Simulation summary

compound; space group; system; theory; G0W0 quasiparticle weight at the Fermi level (PBEsol starting point); G0W0 band narrowing at the Fermi level (PBEsol starting point) [%]; width of the occupied bands in PBEsol-based single-shot GW [eV]
Nb₂SnO₅F; Pmm2, no. 25; start: PBEsol; G0W0@PBEsol; 0.59; 7; 0.62
B2 VRu; Pm-3m; start: PBEsol; G0W0@PBEsol; 0.66; 0.00; 8.48
Ba2BiCdO6; Fm-3m; start: PBEsol; G0W0@PBEsol; 0.53; -4; 7.14